clean InP(110), F atom (in F5W; bonded to W; F-W 1.88 Å) of the adsorbed product of the step WF6 → WF5* + F*, surface concentration Γ = 0.68 nm⁻²
functional: r2SCAN ΔSCF on r2SCAN+rVV10 geometries
remark: not checked against measurements; the product may have lower forms
initial-state component of the F 1s binding energy shift with respect to F bound to W in gaseous WF$_{6}$: -1.60 eV

bare β-Si3N4(0001), F atom (in F3W; bonded to W; one of 2 alike) of the adsorbed product of the step WF5* → WF4* + F* (earlier: WF6 dissociates at its bond to F), coverage 0.67 per nm²
functional: r2SCAN ΔSCF on r2SCAN+rVV10 geometries
remark: not checked against measurements; the surface is metastable, as it has a lower form; the product may have lower forms
initial-state component of the F 1s binding energy shift with respect to F bound to W in gaseous WF$_{6}$: -1.84 eV

pristine (0001) facet of hexagonal-phase La$_{2}$O$_{3}$, F atom (in C4F3; bonded to C; F-C 1.36 Å; one of 2 alike) of reacted hexafluorobutadiene (split into 3 × F (on La) and C4F3 (on La and O)), surface concentration Γ = 0.83 nm⁻²
functional: r2SCAN ΔSCF on r2SCAN+rVV10 geometries
remark: not checked against measurements; other products may be lower
initial-state part of the F 1s shift (relative to F bonded to C in gaseous C4F6, a weighted mean over 6 such atoms): -1.39 eV

hydroxylated α-Al$_{2}$O$_{3}$(0001) termination with 15.3 μ-OH/nm², F atom (bonded to Br; accepting 2 H bonds from O; one of 3 alike) of intact adsorbed BrF3, surface concentration Γ = 0.73 nm⁻²
functional: r2SCAN ΔSCF on r2SCAN+rVV10 geometries
remark: not checked against measurements
initial-state effect on the fluorine 1s binding-energy shift with respect to F bound to Br in gas-phase BrF$_{3}$, an average over 3 such atoms: -1.87 eV

hydroxylated m-HfO$_{2}$(001) at a bridging OH coverage of 7.6 nm⁻², F atom (bonded to Mo; F-Mo 1.85 Å; one of 3 alike) of intact adsorbed MoF6, surface concentration Γ = 0.95 nm⁻²
functional: r2SCAN ΔSCF on r2SCAN+rVV10 geometries
remark: not checked against measurements; at best metastable, as a reacted form is lower
initial-state component of the F 1s binding energy shift with respect to F bound to Mo in gaseous MoF$_{6}$: -2.11 eV